Formula; Space group; Case; Functional; Result
tetragonal Ti2CN; I41/amd, #141; diffusion of interstitial Na, ordered alloy; r2SCAN meta-GGA; "Bader charge of Na in the lowest-energy configuration 0.72 e; Na magnetic moment in the lowest-energy configuration 0 Bohr magnetons; defect-induced volume change upon relaxation, lowest-energy state 19.0 Å³; d_min(Na-N) in the lowest-energy configuration 1.95 Å; d_min(Na-Ti) in the lowest-energy configuration 2.09 Å; d_min(Na-C) in the lowest-energy configuration 2.16 Å"
cubic Ni3Si; Pm-3m, #221; diffusion of interstitial Na; r2SCAN meta-GGA; "q_Bader(Na) at the transition state 0.71 e; μ(Na) at the transition state 0 Bohr magnetons; saddle-point relaxation volume 25.6 Å³; minimum Na-Ni distance at the transition state 2.06 Å; minimum Na-Si distance at the transition state 2.27 Å"